Calculated properties

With HSE06 hybrid DFT, we obtain for ordered Cs0.5Rb0.5SrBi [P4mm] a crystal density of 4.532 g/cm³, a mean nearest-neighbor separation of 3.540 Å, a cell parameter a of 5.776 Å, a unit-cell parameter c of 8.915 Å and a Bi-site bond length averaged over the 5 nearest neighbours of 3.483 Å.
Calculations on HfAuNiCu [Pmmm] with HSE06 hybrid DFT yield a N(E) within ~0.2 eV of E_F of 0.657 states/eV per atom and an avg. Fermi velocity v_F of 3.888 10⁵ m/s.
Calculations on Cu2HgGeSe2Te2 [Fmm2] (+0.8% equibiaxial strain in (010)) with r2SCAN meta-GGA yield a N(E) within ~0.2 eV of E_F of 0.088 states/eV per atom, an E_strain of 1.051 meV per atom and an average of the two in-plane principal stresses (tension taken as positive) of 0.790 GPa.
Calculations on HfZrTiS6 [P3m1] with PET-OMat-S+D3(BJ) (machine-learned potential) yield a mean atomic volume of 20.6 Å^3/atom.
With GGA-PBEsol, we obtain for Ca2PtB [R3m] a B_0 of 46 GPa.
Calculations on SnGe8Pb3 [Pmm2] (external pressure of 1 GPa) with GGA-PBEsol yield a N(E) within ~0.4 eV of E_F of 0.173 states/eV per atom.
Calculations on YRhC2 [Amm2] (+1% uniaxial strain along [010]) with GGA-PBEsol yield a mean atomic volume of 13.0 Å^3/atom.
With SOGGA, we obtain for ScZrRuPt [F-43m] ((001) in-plane biaxial strain of +2%, no out-of-plane cell relaxation) a N(E) within ~0.2 eV of E_F of 0.732 states/eV per atom, an avg. Fermi velocity v_F of 4.429 10⁵ m/s, an E_strain of 13.70 meV per atom and an average of the two in-plane principal stresses (tension taken as positive) of 6.355 GPa.
With r2SCAN meta-GGA, we obtain for ordered Ag2ZnSiSe1.5S2.5 [P1] a static ε_r of 9.1.
With B1WC, we obtain for ordered KI1.5Br0.5 [C2/m] a calculated E_g of 2.94 eV.
With GGA-PBEsol, we obtain for Sr2LuPO6 [Fm-3m] (input structure in space group C2/m) a total energy with respect to the Fm-3m structure of 0.00 meV per atom.
With r2SCAN meta-GGA, we obtain for ordered Cs1.5Rb0.5PdTe0.5Se1.5 [P1] an orientationally averaged refractive index in the long-wavelength limit of 2.443.
Calculations on NaLiTa2S4 [P-3m1] with DD-PBE0 yield a calculated minimum direct energy gap of 1.949 eV.
Calculations on BaSrAlGa3O8 [P3] with evGW@r²SCAN yield a calculated E_g of 6.31 eV.
Calculations on Mo2TaW2N5 [P3m1] with GGA-PBEsol yield a mean atomic volume of 10.1 Å^3/atom.
Calculations on ScCu2GaO4 [P-3m1] with GGA-PBEsol (remark: doubtful) yield a c-axis component of the lattice thermal conductivity tensor at 300 K of 19.69 W m-1 K-1.
Calculations on Ge2SiC [P-4m2] (external pressure of 6 GPa) with SOGGA11 yield a N(E) within ~0.2 eV of E_F of 0.096 states/eV per atom.
With HSE06 hybrid DFT, we obtain for ordered Sn0.5Si0.5O2 [I-4] (external pressure of 7.5 GPa) a calculated minimum direct energy gap of 5.370 eV.
Calculations on ordered Na0.5Li0.5InTe2 [I-4] ([001], [100] shear strain component = +1.5%) with r2SCAN meta-GGA yield a static ε_r of 8.7.
Calculations on Zr2AlO [P63/mmc] with SCAN (remark: doubtful: it includes the strain energy of another functional's geometry) yield a ΔE_f of -1.59 eV atom⁻¹.
With GGA-PBEsol, we obtain for Ba2CoSbO6 [Fm-3m] (remark: not the ground state) a B_0 of 142 GPa.
Calculations on CuPt4 [I4/m] (+1.6% equibiaxial strain in (001)) with GGA-PBEsol yield a wavenumber of the lowest-lying optical phonon at the Brillouin zone centre (negative if imaginary) of 99.13 cm^-1.
With r2SCAN meta-GGA, we obtain for CuAg2Al3S6 [C2] an electron band mass of 0.25 mₑ.
With GGA-PBEsol, we obtain for PtNi3 [R-3m] ([1-100], [0001] shear strain component = +1.5%) (remark: without LO-TO splitting) a top zone-centre optical mode of 293 cm^-1.